DFT results

crystal	symmetry	case	method	V/N [Å³ per atom]
Al3B5C	Amm2	-1.5% biaxial strain in the (001) plane	PET-OMAD-S (machine-learned potential)	8.2
orthorhombic TiMoS5	Pmn21, orthorhombic	pressure: 4 GPa	PBE	20.6